Calculated properties

1. bilayer of BiTeCl (Cl-Bi-Te from the bottom) on BiTeCl (Te-Bi-Cl from the bottom) in AbC AbC stacking, site letters run upward through the stack, cations lowercase and anions uppercase: optB86b-vdW (remark: not checked against measurements) interlayer shear mode of rigid layers 14.5 cm-1, rigid-layer breathing mode frequency 22.7 cm-1
2. parallel bilayer of CdI2-type ZnBr2 on GaSe in AbbA BcA stacking, stacking notation starts at the bottom, capitals mark anions, common in-plane lattice imposed on the layers: r²SCAN+rVV10 (remark: not checked against measurements; rough, as the fitted sliding curve is poor) interlayer shear mode of rigid layers 12.9 cm-1
3. bilayer of ZrSSe (Se-Zr-S from the bottom) on ZrSSe (S-Zr-Se from the bottom) in AbC BcA stacking, site letters run upward through the stack, cations lowercase and anions uppercase: rev-vdW-DF2 (remark: not checked against measurements) interlayer shear mode of rigid layers 11.1 cm-1, rigid-layer breathing mode frequency 34.2 cm-1